{"formula": "α-Ga2O3 (R-3c) with Mo on 1.56% of the Ga sites (6.5×10²⁰ cm⁻³)", "case": "periodic array of neutral dopants, at the undoped r2SCAN lattice, no spin-orbit coupling", "xc": "r2SCAN", "remark": "not checked against measurements", "share of the conduction band edge on Mo [%]": 0.3, "spin splitting of the conduction band edge (minority minus majority) [eV]": 0.012}